1. Ti6In2O in C2/m, (110) surface, ending in TiIn over 2 Ti: r2SCAN E$_{surf}$ 1.7 J/m²
2. V(PO$_{4}$)F(0 1 1) in P$\bar{1}$, no. 2, O termination above F and PO: r²SCAN+U E$_{surf}$ 0.6 J/m²
3. yttrium telluride (YTe$_{2}$) in P4/nmm, no. 129, (1 1 1) surface plane, Y termination above Te: r²SCAN+rVV10 E$_{surf}$ 0.5 J/m²
4. titanium sulfide (TiS$_{3}$) in P2$_{1}$/m, no. 11, (1 0 0) surface plane, S termination above S and Ti: r²SCAN+rVV10 E$_{surf}$ 0.3 J/m²
5. K$_{2}$CdCr$_{2}$O$_{8}$·2H$_{2}$O(0 1 $\bar{1}$) in P$\bar{1}$, no. 2, KH termination above O: r2SCAN E$_{surf}$ 0.3 J/m²
6. monoclinic perovskite BiMnO$_{3}$(1 1 1) in C2/c, no. 15, O (out of BiO) termination above a half layer of O, Bi (out of BiO) and Bi: r2SCAN E$_{surf}$ 0.8 J/m²
7. scandium zirconium oxide (Sc$_{3}$ZrO$_{6}$) in P2$_{1}$/m, no. 11, (0 0 1) surface plane, O termination above ScO: r2SCAN E$_{surf}$ 1.9 J/m²
8. tin sulfide (SnS$_{2}$) in P6$_{3}$/mmc, no. 194, (0001) surface plane, S termination above Sn: r²SCAN+rVV10 E$_{surf}$ 0.1 J/m²
9. monoclinic MnSb$_{2}$S$_{4}$(1 0 $\bar{2}$) in C2/m, no. 12, S termination above S, S and Sb: r²SCAN+rVV10 E$_{surf}$ 0.4 J/m²
10. Bi4Nb2O11 in P-1, (101) surface, ending in 2 O (out of BiO2) over Bi (out of BiO2) and Bi: r2SCAN E$_{surf}$ 0.5 J/m²
11. lanthanum manganese iridium silicide (LaMnIrSi$_{2}$) in I$\bar{4}$m2, no. 119, (0 0 1) surface plane, a half layer of La termination above Si: r2SCAN E$_{surf}$ 1.6 J/m²
12. half-Heusler TiPtGe in F-43m, (110) surface, ending in TiPtGe over TiPtGe: r2SCAN E$_{surf}$ 2.1 J/m²
13. α-MoO$_{3}$(1 0 0), O termination above Mo: r²SCAN+rVV10 E$_{surf}$ 0.2 J/m²
14. C$_{4}$H$_{7}$InO$_{5}$(0 1 0) in Cmcm, no. 63, 2 H (out of C$_{2}$H$_{2}$) termination above 2 C (out of C$_{2}$H$_{2}$), 4 H, H, 2 C, 4 O, O, 2 H (out of C$_{2}$H$_{2}$), 2 In, 2 C (out of C$_{2}$H$_{2}$) and 4 H: r²SCAN+rVV10 E$_{surf}$ 0.1 J/m²
15. anticotunnite Mg$_{2}$Si(1 0 0), Mg termination above Mg and 2 Si: r2SCAN E$_{surf}$ 0.7 J/m²
16. iron gallium silicide (Fe$_{6}$GaSi) in P4/mmm, no. 123, (1 0 1) surface plane, a half layer of Fe termination above 2 Fe and GaSi: r2SCAN E$_{surf}$ 2.3 J/m²